Simulation summary

Formula	Space group	Case	Theory	Theoretical band gap [eV]
ordered Cd₀.₅Hg₀.₅Br₂	P-4m2	(001) in-plane biaxial strain of -1%	PBE+D3	1.7
AgBiTeCl2	Cmcm	-	HSE06@PBE	2.5